When Pd$_{2}$CuAu (#123) is calculated with r2SCAN, the interband ε2 (0.5 eV) is 45, the interband ε2 (0.75 eV) is 34, the interband ε2 (1 eV) is 28, the interband ε2 (1.25 eV) is 25, the interband ε2 (1.5 eV) is 21 and the interband ε2 (2 eV) is 16.